{"compound": "As2Ca3P", "space_group": "P-62m, #189", "method": "HSE06+SOC", "intrinsic a-axis thermopower at room temperature [uV/K]": 496, "intrinsic a-axis thermopower at 600 K [uV/K]": 352, "intrinsic a-axis thermopower at 900 K [uV/K]": 316, "Seebeck coefficient along c at zero doping and T = 300 K [uV/K]": -620, "Seebeck coefficient along c at zero doping and T = 600 K [uV/K]": -409, "Seebeck coefficient along c at zero doping and T = 900 K [uV/K]": -333}